First-principles data

When Hf2Ti2O (P-3m1) is calculated with r2SCAN (remark: without LO-TO splitting), the highest zone-center phonon is 451 cm-1.